When BTe (space group Fmm2, no. 42) is calculated with LDA, the lowest Γ-point phonon frequency excluding acoustic modes (imaginary reported as negative) is 83.71 cm^-1.
We ran HSE06+D3 on SiH3I (space group Pmn21) (at 3 GPa) (remark: without LO-TO splitting) and found that its highest phonon wavenumber at q = 0 (without LO–TO splitting) is 2292 cm^-1.
We ran PBEsol+DMFT on WPd₂ (space group Immm, no. 71) ((001) biaxial strain, ε = +3%) and found that its maximum long-time d-shell magnetic moment in the paramagnetic phase is 0.020 μB, its instantaneous d-shell moment (maximum over sites) is 0.810 μB and its quasiparticle mass enhancement is 1.020.
In the lab, PtS2 (P-3m1) at ambient pressure shows a band gap of 0.95 eV (layer-type structure). We ran HSE06+D3(BJ) on 1T-PtS₂ (space group P3̄m1, no. 164) (under 1.5 GPa) and found that its calculated band gap Eg is 0.3 eV.
When Zr₂NiSi₂ (space group Immm, no. 71) is calculated with GGA-PBEsol, the Debye temperature from elastic constants is 545.5 K.
We ran LDA on TiZrSe3Te (space group P3m1) and found that its ΔEf is -1.1 eV atom⁻¹.
When ordered Ba₀.₂₅Sr₀.₇₅O (space group P6₃/mmc, no. 194) is calculated with r²SCAN, the maximum zone-centre phonon frequency ω_max of the modelled cell is 496.1 cm^-1.
We ran LDA on Hf2ZrCN2 (space group P3m1) (+3% uniaxial strain along [11-20]) and found that its mean density of states in a window of roughly ±0.2 eV centred on EF is 0.275 states/eV per atom.
We ran r²SCAN+D3(BJ) on NiCuC₄N₄ (space group Cmcm, no. 63) and found that its ΔEf is 0.4 eV atom⁻¹.
When ordered Ga₀.₂Al₀.₈P₀.₄As₀.₆ (space group Imm2, no. 44) is calculated with vdW-DF-cx (remark: doubtful: it includes the strain energy of another functional's geometry), the ΔEf is -0.5 eV atom⁻¹.
We ran SCAN+rVV10 on TaP (space group Pnma, no. 62) and found that its mean density of states in a window of roughly ±0.2 eV centred on EF is 0.338 states/eV per atom.
When TaAsO5 (space group P4/n) is calculated with GGA-PBEsol, the CBM effective mass is 0.61 mₑ.
We ran GGA-PBEsol on Sc3InN4 (space group P4/mmm) (+1.5% uniaxial strain along [001]) and found that its strain energy per atom is 2.224 meV atom⁻¹ and its axial stress under uniaxial loading (tensile positive) is 4.082 GPa.
We ran GGA-PBEsol on Ta₄AuC₂P (space group P6̄m2, no. 187) (remark: without LO-TO splitting) and found that its highest phonon wavenumber at q = 0 (without LO–TO splitting) is 665 cm^-1.
When Ba₂CuAgN (space group P4/mmm, no. 123) is calculated with SOGGA, the volume per atom is 24 Å^3/atom.
We ran r²SCAN on Sr₂AsI (space group R3̄m, no. 166) (uniaxial strain ∥ [11̄00]: +3%) and found that its calculated min. direct gap is 1.902 eV.